HfTiS4 (space group P-3m1) / DFT-LDA / lowest ω_opt(Γ) (< 0 if imaginary) 37.16 cm^-1
PtO2, 2D sheet, -0.8% in-plane biaxial strain / DFT (PBEsol) / lowest ω_opt(Γ) (< 0 if imaginary) 503.4 cm^-1
Co2GaAl (space group P4/mmm, tetragonal), +0.8% (100) biaxial strain / DFT (PBE) / lowest ω_opt(Γ) (< 0 if imaginary) 180.5 cm^-1
SrHgPBr (space group Pmm2, orthorhombic), uniaxially strained by -2% along [010] / PBE+D3(BJ) / lowest ω_opt(Γ) (< 0 if imaginary) 43.58 cm^-1
SnScSbS4 (space group I-4m2, tetragonal) / PET-MAD-S 1.6 (machine-learned potential) / lowest ω_opt(Γ) (< 0 if imaginary) -151.4 cm^-1
RuAg (space group P4/mmm, tetragonal) / SevenNet-0 (machine-learned potential) / lowest ω_opt(Γ) (< 0 if imaginary) 87.54 cm^-1
CdZn3O4 (space group C2/m, monoclinic) / SevenNet-l3i5 (machine-learned potential) / lowest ω_opt(Γ) (< 0 if imaginary) 86.11 cm^-1
CaPt3O6 (space group Cmmm) / MACE-MPA-0 (machine-learned potential) / lowest ω_opt(Γ) (< 0 if imaginary) 106.1 cm^-1
1T-HfS2 (space group P-3m1), +3.38% shear strain between [1-100] and [11-20] / PET-OMAD-S+D3(BJ) (machine-learned potential) / lowest ω_opt(Γ) (< 0 if imaginary) 151.4 cm^-1
CuAu-ordered GaAlN2 (space group P-4m2) / PBE+D3(BJ) / lowest ω_opt(Γ) (< 0 if imaginary) 250.6 cm^-1
cubic SrTaO3 / DFT (PBE) / lowest ω_opt(Γ) (< 0 if imaginary) 84.02 cm^-1
NiY2SnS6 (space group P-6m2) / PET-OMat-S (machine-learned potential) / lowest ω_opt(Γ) (< 0 if imaginary) -70.84 cm^-1
MgZn3Se4 (space group P3m1, trigonal) / SevenNet-l3i5 (machine-learned potential) / lowest ω_opt(Γ) (< 0 if imaginary) 34.11 cm^-1
Ca2NCl (space group R-3m, rhombohedral) / DFT (PBEsol) / lowest ω_opt(Γ) (< 0 if imaginary) 130.0 cm^-1 / direction-averaged optical dielectric constant 4.743
Sn2HfZrO6 (space group Fm-3m) / DFT (PBEsol) / lowest ω_opt(Γ) (< 0 if imaginary) -200.9 cm^-1
LaZn2 (space group P6/mmm, hexagonal), shear strain of +2.25% between the [1-100] and [0001] directions / DFT (PBEsol) / lowest ω_opt(Γ) (< 0 if imaginary) 119.3 cm^-1
TiSiO4 (space group Cmmm, orthorhombic) / DFT (PBE) (remark: doubtful) / lowest ω_opt(Γ) (< 0 if imaginary) 25.36 cm^-1 / direction-averaged optical dielectric constant 5.749
wurtzite InAs (space group P63mc, hexagonal), -3% (0001) biaxial strain / DFT (r2SCAN) / lowest ω_opt(Γ) (< 0 if imaginary) 42.70 cm^-1
AlBN2 (space group R3m), +1% biaxial strain in the (0001) plane / DFT (PBEsol) / lowest ω_opt(Γ) (< 0 if imaginary) 300.8 cm^-1
1T-PtS2 / r2SCAN+D3(BJ) / lowest ω_opt(Γ) (< 0 if imaginary) 306.6 cm^-1
GeBi2Te4 (space group R-3m) / GFN1-xTB (tight binding) / lowest ω_opt(Γ) (< 0 if imaginary) -149.2 cm^-1
AgO4I (space group I-42m, tetragonal), +1% biaxial strain parallel to (001), zero out-of-plane strain / PBE+D3(BJ) / lowest ω_opt(Γ) (< 0 if imaginary) 72.73 cm^-1
Ta3CrO8 (space group Immm) / SevenNet-l3i5 (machine-learned potential) / lowest ω_opt(Γ) (< 0 if imaginary) 74.36 cm^-1
ScZn2 (space group I4/mmm) / PET-OMAD-S (machine-learned potential) / lowest ω_opt(Γ) (< 0 if imaginary) 155.1 cm^-1